Simulation summary

Within r2SCAN+D4, InAl5PAs5 [Cm, #8] is found to have an atomic volume of 23.0 Å^3/atom.